DFT results

r2SCAN+rVV10 with HSE06 band edges gives WSi2N4 on PtSTe a conduction band step from the bottom layer to the top layer of 0.707 eV.
r2SCAN+rVV10 predicts that monolayer ZrNCl on a Pd (100) electrode has an ideal work of separation (unrelaxed) of 0.583 J/m², a vertical separation dz at the interface of 2.56 angstrom, a WF of the contact of 5.18 eV and a vacuum-level shift ΔE_vac upon sheet adsorption of -0.465 eV.
r2SCAN+rVV10 predicts that MgTi₂O₅ (110) [Cmcm]/MgTiO₃ (011̄2) [R3̄] has a work of separation W_sep of 1.54 J/m², a shortest film–substrate distance of 1.86 angstrom and an interface dipole of -0.00522 eV.
r2SCAN+rVV10 predicts that Th₃N₄ (0001) [R3̄m]/Rb₂Se₃ (110) [Cmc2₁] has a work of separation W_sep of 0.412 J/m², a shortest film–substrate distance of 2.60 angstrom and an interface dipole of 0.663 eV.
r2SCAN+rVV10 with HSE06 band edges gives the CuGaS₂ (110) [I4̄2d]/NbRuSb (110) [F4̄3m] interface a valence band step from the substrate to the film of -0.600 eV and a conduction band step from the substrate to the film of 0.591 eV.
r2SCAN+rVV10 gives Ge₂Sb₂Te₅ (0001) [P3̄m1]/CaZnF₄ (001) [I4₁/a] a work of separation W_sep of 0.265 J/m², a shortest film–substrate distance of 3.14 angstrom and an interface dipole of -0.0222 eV.
r2SCAN+rVV10 predicts that GdNbO₄ (010) [C2/c]/GdTaO₄ (010) [P2/c] has a work of separation W_sep of 2.02 J/m², a shortest film–substrate distance of 2.37 angstrom and an interface dipole of -0.183 eV.
r2SCAN+rVV10 with HSE06 band edges predicts that the CaF₂ (110) [Fm3̄m]/Ca₃SiO (100) [Pnma] interface has a valence band step from the substrate to the film of -7.70 eV and a conduction band step from the substrate to the film of 1.24 eV.
r2SCAN+rVV10 with HSE06 band edges predicts that the HoNiSb (100) [F4̄3m]/Ge (100) [Fd3̄m] interface (remark: 4f levels left out) has a valence band step from the substrate to the film of -0.176 eV and a conduction band step from the substrate to the film of -0.433 eV.
HSE06 with spin–orbit coupling gives the junction between InAs and Al₀.₁₈₇₅In₀.₈₁₂₅As on InP(001) a conduction band step from the first layer to the second layer of 0.272 eV, a valence band step from the second layer to the first layer of 0.161 eV, a calculated band gap of the first layer of 0.319 eV and a calculated band gap of the second layer of 0.751 eV.
r2SCAN+rVV10 predicts that P63mc CdBr2(0001) [4H polytype] on P-3c1 Mg4Ta2O9(0001) has a work of separation W_sep of 0.322 J/m², a shortest film–substrate distance of 2.83 angstrom and an interface dipole of 0.252 eV.
r2SCAN+rVV10 with HSE06 band edges predicts that HfTe₃ (001) [P2₁/m] on Sc₂O₃ (110) [Ia3̄] (remark: this method failed a lab check: a barrier's change between two metals on one substrate) has an n-type Schottky barrier of 4.30 eV and a p-type Schottky barrier of 1.39 eV.
r2SCAN+rVV10 with HSE06 band edges predicts that a vertical MgBr₂/SnSe₂ heterostructure of monolayers (remark: this method failed a lab check: barrier for holes) has a valence band step from the top layer to the bottom layer of 1.54 eV.
r2SCAN+rVV10 with HSE06 band edges gives the ScAlCO (011̄2) [R3̄m]/Ba₂HfS₄ (001) [I4/mmm] interface a valence band step from the substrate to the film of 2.05 eV and a conduction band step from the substrate to the film of 1.59 eV.
r2SCAN+rVV10 predicts that Cd2 Se1 Te1 (P4̄m2, No. 115) has a formation energy per atom of -0.61 eV/atom.
r2SCAN+rVV10 with HSE06 band edges gives Ti₂O (011̄1) [P3̄m1] on MgAs₄ (103) [P4₁2₁2] (remark: this method failed a lab check: a barrier's change between two metals on one substrate) an n-type Schottky barrier of 0.444 eV and a p-type Schottky barrier of 0.959 eV.